Calculated properties

BaCa4Cu2N4 in P4/ncc, No. 130 / HSE06 / computed minimum direct band gap: 1.26 eV / computed E_gap with SO coupling: 1.20 eV / D_calc: 3.78 g/cm^3 / formation energy ΔEcp relative to the most competing phases: -15 meV atom⁻¹
K6Bi2O in Amm2, (111) surface / r²SCAN+rVV10 / specific surface energy: 0.3 J m-2
Mo7N13 in P-3m1 / r²SCAN+rVV10 / net spin moment: 0.0 μB/atom
CsAsSeS5 in Pmn21, No. 31 / r²SCAN+rVV10 / formation energy: -0.4 eV atom⁻¹